Simulation summary

Within vdW-DF3-opt2, TiOCl (Pmmn) is found to have a ΔH_f of -2.5 eV per atom. When it is measured, the formation enthalpy is -180 kcal/mol (298 K).